Simulation summary

rSCAN run on rhombohedral BaBiO3 [R-3, No. 148] (remark: doubtful: it includes the strain energy of another functional's geometry) finished: enthalpy of formation = -2.05 eV/atom
LAK run on In3Ga5P4As4 [Cm] (remark: doubtful: it includes the strain energy of another functional's geometry) finished: enthalpy of formation = -0.45 eV/atom